{"compound": "gas-phase EI fragmentation pathway TiCl₃(OCH₂CF₃) + e⁻ → TiCl₂(OCH₂CF₃) + Cl⁺ + 2e⁻", "method": "ωB97M-V//ωB97X-D3(BJ)", "remark": "not checked against measurements", "0 K thermochemical limit for the reaction [eV]": 16.72}
{"compound": "gas-phase ion-pair formation e⁻ + SnCl2(NEt2) → SnCl2⁻ + NEt2⁺ (rearranged) + e⁻", "method": "B2GP-PLYP-D3(BJ)//ωB97X-D3(BJ)", "remark": "not checked against measurements", "0 K thermochemical limit for the reaction [eV]": 4.59}
{"compound": "the gas-phase dissociative electron attachment e⁻ + PFCl2 → PCl2⁻ + F", "method": "B2GP-PLYP-D3(BJ)//ωB97X-D3(BJ)", "remark": "not checked against measurements", "0 K thermochemical limit for the reaction [eV]": 3.38}
{"compound": "the gas-phase dissociative electron attachment e⁻ + CH2FCl → CH2F + Cl⁻", "method": "B2GP-PLYP-D3(BJ)//ωB97X-D3(BJ)", "remark": "not checked against measurements", "0 K thermochemical limit for the reaction [eV]": -0.02}
{"compound": "gas-phase dissociative ionization e⁻ + AsH2(NMe2) → AsH2⁺ + NMe2 + 2 e⁻", "method": "PBE0-D3(BJ)//ωB97X-D3(BJ)", "remark": "not checked against measurements", "0 K thermochemical limit for the reaction [eV]": 11.66}
{"compound": "gas-phase DEA reaction SbBr₃ + e⁻ → SbBr₂⁻ + Br", "method": "CCSD(T)//ωB97X-D3(BJ)", "remark": "not checked against measurements; a ground state's spin is unsure", "0 K thermochemical limit for the reaction [eV]": 0.72}
{"compound": "e + NbFCl₂ → F + NbCl₂+ + 2e (dissociative ionization, gas phase)", "method": "B2GP-PLYP-D3(BJ)//ωB97X-D3(BJ)", "remark": "not checked against measurements", "0 K thermochemical limit for the reaction [eV]": 13.84}
{"compound": "e + Hf(O)H₂ → O + HfH₂+ + 2e (dissociative ionization, gas phase)", "method": "PBE0-D3(BJ)//ωB97X-D3(BJ)", "remark": "not checked against measurements", "0 K thermochemical limit for the reaction [eV]": 14.80}
{"compound": "gas-phase DEA reaction HCN + e⁻ → CN⁻ + H", "system": "parent molecule: hydrogen cyanide", "method": "CCSD(T)//ωB97X-D3(BJ)", "remark": "not checked against measurements", "0 K thermochemical limit for the reaction [eV]": 1.53}
{"compound": "gas-phase dissociative ionization e⁻ + MoCl2(NCMe)2 → MoCl(NCMe)2⁺ + Cl + 2 e⁻", "system": "NCMe: acetonitrile", "method": "ωB97M-V//ωB97X-D3(BJ)", "remark": "not checked against measurements", "0 K thermochemical limit for the reaction [eV]": 9.66}
{"compound": "gas-phase dissociative electron attachment e⁻ + Ga(acac)2 → Ga(acac) + acac⁻", "system": "acac: acetylacetonato", "method": "B2GP-PLYP-D3(BJ)//ωB97X-D3(BJ)", "remark": "not checked against measurements", "0 K thermochemical limit for the reaction [eV]": -0.74}
{"compound": "gas-phase ion-pair formation e⁻ + GaMe(NH3) → Ga(NH3)⁺ + CH3⁻ + e⁻", "method": "B2GP-PLYP-D3(BJ)//ωB97X-D3(BJ)", "remark": "not checked against measurements", "0 K thermochemical limit for the reaction [eV]": 7.57}
{"compound": "ionizing electron–molecule collision e + Mo(CO) → CO + Mo⁺ + 2e in the gas phase", "method": "r2SCAN-D4//ωB97X-D3(BJ)", "remark": "not checked against measurements", "0 K thermochemical limit for the reaction [eV]": 8.12}
{"compound": "gas-phase dissociative ionization e⁻ + SiMe2F2 → SiMe2F⁺ + F + 2 e⁻", "method": "ωB97M-V//ωB97X-D3(BJ)", "remark": "not checked against measurements", "0 K thermochemical limit for the reaction [eV]": 13.65}
{"compound": "dissociative electron attachment to gas-phase Ag(allyl) yielding allyl⁻ and Ag", "method": "B2GP-PLYP-D3(BJ)//ωB97X-D3(BJ)", "remark": "not checked against measurements", "0 K thermochemical limit for the reaction [eV]": 0.83}
{"compound": "dissociative ionization of gaseous SiH₂(SH) to SiH₂⁺ + SH + 2e⁻ by electron impact", "method": "ωB97M-V//ωB97X-D3(BJ)", "remark": "not checked against measurements", "0 K thermochemical limit for the reaction [eV]": 11.79}